Mo(HN(CH3)2)(N(CH3)2)3(NH2) adsorbed on Mo/N-terminated β-Mo2N(001); RPBE//rev-vdW-DF2 (remark: the same calculation in rev-vdW-DF2 missed its lab check); E_f (vs. Mo(s), CH4(g), NH3(g), H2(g)): 9.81 eV